Calculated properties

| Compound | Case | Theory | Remark | Shortest bond from adsorbate N to surface W [Å] | Largest Δr(N–H) upon adsorption [Å] |
|---|---|---|---|---|---|
| NH2/W2N(001) (clean surface, tetragonal β-Mo2N-type phase) | coverage 0.68 per nm², intact | r2SCAN+rVV10 | the surface is metastable, as it has a lower form | 2.19 | -0.012 |